Calculated properties

amorphous-phase InGaZnO4, In atom (neighbours O at 2.12, 2.19, 2.19, 2.21 and 2.28 Å; H at 1.79 Å; nearest metal Ga at 2.96 Å; 1.79 Å from the defect) at interstitial H (charge -1; as H on metal; nearest metals In at 1.8 Å, In at 1.8 Å, Ga at 2.7 Å, Ga at 3.1 Å and In at 3.2 Å) by LAK ΔSCF on r2SCAN geometries (remark: not checked against measurements; a learned potential made the glass; usually not the lowest form at this charge; without the cell's charged background, about 0.2 eV higher per unit of positive charge) -> In 3d XPS binding energy shift vs. the mean over In atoms in the defect-free film -0.31 eV
indium gallium oxide (amorphous, 3 In per 1 Ga), In atom (with a share of the trapped electrons; neighbours O at 2.15, 2.15, 2.16, 2.30 and 2.44 Å; nearest metal In at 3.12 Å; 4.74 Å from the defect) at interstitial H (charge -1; as a hydroxyl; nearest metals In at 2.6 Å, In at 2.6 Å, In at 3.2 Å, Ga at 3.2 Å and In at 3.3 Å) by r2SCAN ΔSCF (remark: not checked against measurements; a learned potential made the glass; it may ionize in a larger cell; metals trap two of the electrons, and in HSE06 such forms are almost never as stable as charge +1; without the cell's charged background, about 0.2 eV higher per unit of positive charge) -> In 3d XPS binding energy shift vs. the mean over In atoms in the defect-free film -0.41 eV
amorphous indium gallium zinc oxide with an atomic ratio of In:Ga:Zn = 2:1:1, In atom (neighbours O at 2.04, 2.14, 2.23 and 2.31 Å; H at 1.86 Å; nearest metal In at 3.13 Å; 1.86 Å from the defect) at an O vacancy holding two H (charge 0; as two H on metals; the missing O was bonded to 3 In and 1 Zn; nearest metals In at 2.0 Å, In at 2.2 Å, In at 2.3 Å, Zn at 3.1 Å and Ga at 3.6 Å) by HSE06 ΔSCF on r2SCAN geometries (remark: not checked against measurements; a learned potential made the glass) -> In 3d XPS binding energy shift vs. the mean over In atoms in the defect-free film 0.33 eV
HfO2 on InGaZnO4 (both amorphous), In atom (bonded to 5 O at 2.06 to 2.28 Å; 4.1 Å from the defect's centre; 2.5 Å into the amorphous InGaZnO4 from the interface) at an O vacancy with added H (charge +3; 0.2 Å into the amorphous InGaZnO4 from the interface) in a stack by r2SCAN ΔSCF on HSE06 geometries (remark: atoms' shifts narrowly missed their lab check; one small model of the interface; includes a wider rearrangement of the stack; atoms move off their sites; the passivant doesn't stay bonded at the defect) -> indium 3d binding energy minus its average over the interior of the amorphous InGaZnO4 lacking the defect 0.49 eV